Computed values

We ran r²SCAN+rVV10 on ZnSrBaTeO₆ (F-43m) and found that its theoretical band gap is 1.89 eV. We ran DFT (r2SCAN) on Mo₈Pd₇Nb₄Se₈S₁₆ (R3m) and found that its shear modulus is 36 GPa and its Young's modulus is 94 GPa. When the (112) surface of BaSrCaH4Br2 (P4/nmm) is calculated with DFT (r2SCAN), the surface energy is 0.41 J/m2. We ran HSE06, as a correction to r²SCAN+rVV10 on the (001) surface of V₂Nb₄CrSiO₂₀ (P-4) and found that its ionisation energy by HSE06 is 9.91 eV and its electron affinity by HSE06 at the most stable face is 6.70 eV. When NiAlO₅As (C2/c) (start: r²SCAN) is calculated with spin-polarised G0W0@r²SCAN, the margin from the conduction edge up to the lowest empty d level by G0W0 from r2SCAN is 0.00 eV. We ran DFT (r2SCAN) on AgGaAl2P2S2 (Pmc21) and found that its magnetic moment is 0.00 μB/atom. We ran hybrid DFT (HSE06) on MgSi₂B₁₂ (Pnma) and found that its theoretical band gap is 2.64 eV. We ran DFT (r2SCAN) on Sn₃ZnAg₇GdTe₄Se₈ (P1) and found that its theoretical least direct gap is 0.42 eV. When ZrY₆CaON₇ (P4/mmm) is calculated with r²SCAN+rVV10, the formation energy is -2.17 eV/atom. We ran r²SCAN+rVV10 on RaTiO3 (Pm-3m) and found that its magnetic moment is 0.00 μB/atom. We ran hybrid DFT (HSE06) on Be₃HgI₆ (R-3) and found that its theoretical least direct gap is 3.41 eV. We ran r²SCAN+rVV10 on SrCu2GeSe4 (P3121) and found that its volume is 23.7 Å³/atom. We ran r²SCAN+U on Al₂Ni₂NaGe₂SbO₁₂ (P-1) and found that its shear modulus is 37 GPa and its Young's modulus is 95 GPa. When the (100) surface of AlNaTe₂ (Fdd2) (against: water) is calculated with band alignment in G0W0 (on r²SCAN's bands), the ionisation energy by G0W0 is 6.26 eV, the electron affinity by G0W0 is 2.58 eV, the margin for making hydrogen at pH 7 by G0W0 is 1.45 eV, the margin for making oxygen at pH 7 by G0W0 is 1.01 eV and the limiting margin for splitting neutral water by G0W0 at the most stable face is 1.01 eV. We ran hybrid DFT (HSE06) on TaNd₂LaO₇ (Cmcm) (remark: 4f levels left out) and found that its theoretical band gap is 5.11 eV. We ran DFT (r2SCAN) on Ca2TaO4 (Pbca) and found that its formation energy is -3.08 eV/atom.